First-principles data

Calculations on the (11-20) surface plane of GaB3N3P [P3m1, no. 156] (7.2 Å film) with HSE yield an electron affinity of 3.46 eV.
With r2SCAN+D3(BJ), we obtain for a two-dimensional crystal of In2Ga4Te3Se3 [Cm, no. 8] (1 layer) (remark: doubtful) an electron affinity of 3.85 eV.
Calculations on the (100) surface plane of Mg2HgZnS4 [I-42m, no. 121] (8.5 Å film) with WC yield an electron affinity of 3.49 eV.
Calculations on a sheet of HfSe2 [R-3m] (2 layers) with r2SCAN+D3(BJ) yield an electron affinity of 5.02 eV.
With GGA-PBEsol, we obtain for the (11-20) surface plane of CaCu2S2 [P-3m1, no. 164] (3.8 Å film) an electron affinity of 2.60 eV.
Calculations on the (010) surface of BiIn2GaS6 [P21/m] (3.8 Å film) with HISS+SOC yield an electron affinity of 4.16 eV.
Calculations on the (001) surface plane of YFeF6 [Fm-3m, no. 225] (4.1 Å film) with GGA-PBEsol yield an electron affinity of 5.58 eV.
Calculations on the (110) surface plane of CuAsO4 [I4_1md, no. 109] (9.0 Å film) with PBEsol+U yield an electron affinity of 7.56 eV.
Calculations on the (11-20) surface plane of Cr2InCl6 [P-31m, no. 162] (12.4 Å film) with HSE yield an electron affinity of 5.42 eV.
With DFT-LDA, we obtain for the (110) surface of Ag2HgGeSe2Te2 [Fmm2] (6.1 Å film) (remark: doubtful: the cells may differ in a second way, such as a distortion that only some of them made, so their differences needn't come from the stated change) an electron affinity of 4.54 eV.
With DFT-LDA, we obtain for the (11-20) surface plane of ordered Cd0.8Zn0.2Se [R3m, no. 160] (8.5 Å film) an electron affinity of 4.47 eV.
With GGA-PBEsol, we obtain for the (010) surface plane of ordered Rb0.6Li0.4I [Immm, no. 71] (6.1 Å film) an electron affinity of 1.90 eV.